Computed values

| Compound | Case | Functional | Remark | Result |
|---|---|---|---|---|
| α-cristobalite SiO2(101) with 2.4 OSiMe3 and 2.4 OH per nm² | surface C atom (bonded to 3 H, and to N of the adsorbate; 0.4 Å below the adsorbate-free surface's top heavy atom) beside reacted N2O (turned into CH3N2O (with CH3 from the slab, on Si)), coverage 0.61 per nm² | r2SCAN+rVV10 | one of several forms of this termination; other products may be lower | bonded C–H distance 1.09 Å; d(C–N_ads) 1.46 Å |
| hydroxylated monoclinic HfO2 (-111) facet with 2.3 terminal OH and 2.3 μ-OH groups per nm² | C atom (in C9H21O3Ti; bonded to H, O and 2 C; one of 3 alike) of the adsorbed product of the step O-H* + Ti(OiPr)4 → O-Ti(OiPr)3* + iPrOH, surface coverage 0.76 nm⁻² | r2SCAN+rVV10 | the product may have lower forms | bonded C–H distance 1.10 Å; bonded C–O distance 1.45 Å; shortest C–C bond 1.51 Å; longest C–C bond length 1.52 Å; vertical position with respect to the top non-H surface atom prior to adsorption 1.4 Å |